{"compound": "rhombohedral Pb4Se7Sn3", "space_group": "R3m, No. 160", "method": "DFT-LDA", "E − E(R-3m order, 43% unlike pairs) [meV/atom]": -0.582}
{"compound": "rhombohedral Mg4O7Zn3", "space_group": "R-3m, No. 166", "system": "R-3m order with 14% unlike pairs", "method": "MACE-MPA-0 (machine-learned potential)", "E − E(R-3m order, 43% unlike pairs) [meV/atom]": 2.006}